Si, N(i) defect, charge 0, Cs symmetry, local vibrational mode: the 2nd highest of 4 | RPBE at r2SCAN's lattice | vibrational wavenumber in the harmonic approximation using a cell with 64 sites and a single k point 735 cm⁻¹
Ta at the Σ13 (31-40)[0001] symmetric tilt grain boundary in hcp Ru, one solute atom per 0.83 nm² | DFT (PBEsol) (remark: the same calculation in r2SCAN missed its lab check) | impurity segregation energy from substitutional solution in bulk ruthenium, energetically most favourable site (negative if bound) -1.01 eV
gas-phase ion-pair formation e⁻ + InMe(PH3) → InMe⁻ + PH3⁺ + e⁻ | PBE0-D3(BJ)//ωB97X-D3(BJ) (remark: not checked against measurements) | thermochemical threshold E_th(0 K) 9.67 eV
amorphous phase of In-Ga-Zn-O with 1:2:1 cation stoichiometry, Ga atom (bonded to 4 O; 3.05 Å from the defect) at interstitial H (charge -1; as a hydroxyl; nearest metals Ga at 2.4 Å, In at 2.5 Å, Ga at 3.0 Å, In at 3.3 Å and Ga at 3.3 Å) | LAK on r2SCAN geometries (remark: such values missed their lab check; a learned potential made the glass; metals trap two of the electrons, and in HSE06 such forms are almost never as stable as charge +1; includes a lasting rearrangement of the glass) | ⁷¹Ga quadrupolar coupling constant C_Q -5.0 MHz
amorphous SiO2 with 4.1×10¹⁴ OH/cm², reaction Ru(chd)(CO)3 → Ru(chd)(CO)2* + CO (Ru(chd)(CO)3 = tricarbonyl(1,3-cyclohexadiene)ruthenium), cell footprint 1.45 nm² | r2SCAN+rVV10 (remark: this method missed its lab check on barriers; a lower path may exist; one patch of a glass that a learned potential made; the slab has a lower form) | activation barrier relative to the adsorbed state 1.84 eV | ΔE‡ relative to the separated reactants 0.87 eV
AlNi [Pm-3m], neutral V(Ni) defect | optB86b-vdW on r2SCAN geometries (remark: not checked against measurements) | defect formation energy with the Ni chemical potential set to bulk Ni 1.06 eV
bare Mo(110), reaction [C4H9O3P]H* + MoO2Cl2 → [C4H9O3P]MoOCl2(OH)* at a full inhibitor layer of butylphosphonic acid (bound by BuPO3H2 → PC4H10O3* + ½ H2; 5.9 per nm²), 1.54 nm² cell, gas at 10 Pa | transition-state theory on optB88-vdW//r2SCAN+rVV10 (remark: not checked against measurements; a higher saddle may lie on the way; the adsorbed precursor is ionized, so this holds only at about one per cell; with estimated vibrations) | activation energy of the reaction from the adsorbed state, from the local Arrhenius slope at 400 °C 2.99 eV | log10[k(400 °C)/s⁻¹] for the adsorbed precursor state reacting -10.9
GaN (wurtzite), Mg content 6.25% and W content 2.08% of cation sites, fully relaxed, single Ga44Mg3WN48 SQS | hybrid DFT (HSE06) (remark: not checked against measurements) | c-axis longitudinal speed of sound under open-circuit conditions 7.83 km s⁻¹
electron-impact ion-pair formation from gas-phase MoOCl4 giving MoOCl3⁺ and Cl⁻ | ωB97M-V//ωB97X-D3(BJ) (remark: not checked against measurements) | thermochemical threshold E_th(0 K) 7.09 eV
ZrSiO4 [I41/amd], vacancy of Zr, charge -3, spin 1/2, about Cs symmetry, nucleus: Zr with 8 O at 1.97 to 2.38 Å, 2.37 Å from the atom with the most spin | PBEsol on HSE06 geometries (remark: this charge is never the stable one; the state is in doubt) | ⁹¹Zr quadrupole coupling constant C_Q -39.4 MHz | local spin population from Voronoi analysis -0.008 electrons
the gas-phase reaction SrCp2 + HF → SrCpF + CpH | r2SCAN-D4//PBE0-D3(BJ) (remark: not checked against measurements) | ΔrH(298 K) -3.6 kJ/mol
removal of one neutral hydrogen atom from BH(NH3)⁺ in vacuum to leave B(NH3)⁺ | ωB97M-V//ωB97X-D3(BJ) (remark: not checked against measurements) | dissociation energy at 0 K 3.20 eV
the gas-phase ion-pair formation e⁻ + WCl2Br → WCl2⁺ + Br⁻ + e⁻ | ωB97M-V//ωB97X-D3(BJ) (remark: not checked against measurements) | thermochemical threshold E_th(0 K) 8.55 eV
ζ-Nb2O5, Zn(i) defect | DFT (r2SCAN) (remark: this charge state isn't settled) | nearest-neighbor Zn-O distance (charge state +1) 1.93 Å
the gas-phase reaction HfCl4 + SiH3OSiOSiH3 → Hf(SiCl(OSiH3)2)Cl3, second reactant: a molecular model of a twofold Si, which is a silylene; surface modeled: silica | ωB97X-D3(BJ) | singlet TS entropy with respect to the isolated reactants (step 2 of 2, 298 K, 1 bar) -169.8 J/(mol K) | zero-point part of the activation enthalpy with respect to the separated reactants in step 2 of the 2-step singlet mechanism 4.6 kJ/mol
RhSi [Pnma], Cl(Si) defect | DFT (r2SCAN) | ΔV_rel, 192-site supercell 6.0 Å3 | minimum interatomic distance between the defect atom and Rh 2.42 Å | off-center displacement of the Cl defect atom 0.14 Å | QTAIM charge of the Cl defect atom -0.48 e